At the DFT (PBEsol) level, Ba₃MgSe₄ [Pm3̄m] shows an electron effective mass m* of 0.09 m_0.

At the DFT (PBEsol) level, Na₂MgGeTe₄ [I4̄2m] shows a bulk elastic modulus of 24 GPa.